Task: estimate the RPBE result for a single Ru adatom on Cu(100) with Ge in a quarter of its top layer (remark: not checked against measurements; the adatom is metastable, as it's lower once it enters or rearranges the surface; functionals disagree on its spin; the added element's arrangement is assumed).
Answer: E_a for exchange with a surface atom 0.143 eV

Q: What does r2SCAN+rVV10 give for an individual ruthenium adatom on a two-monolayer pseudomorphic palladium film on W(110) (remark: not checked against measurements; the adatom is metastable, as it's lower once it enters or rearranges the surface; a lower route may have been missed; the added element's arrangement is assumed)?
A: The E_a for exchange with a surface atom is 0.710 eV.

Q: What does r2SCAN+rVV10 give for an isolated Ir adatom on Ir(111) with 0.25 ML of Bi substituted into the surface layer (remark: not checked against measurements; the adatom is metastable, as it's lower once it enters or rearranges the surface; it may sink or react before it hops; the added element's arrangement is assumed)?
A: The E_a for exchange with a surface atom is 0.209 eV.

Q: What does RPBE give for an isolated Cu adatom on Mo(100) (remark: the same calculation in r2SCAN+rVV10 missed its lab check on barriers; probably depends on the cell's size)?
A: The E_a for exchange with a surface atom is 1.094 eV.

Task: estimate the r2SCAN+rVV10 result for a single molybdenum adatom on Ru(0001) whose surface layer is a quarter Ag (remark: not checked against measurements; the slab's magnetism may be an artefact; the added element's arrangement is assumed).
Answer: E_a for exchange with a surface atom 2.113 eV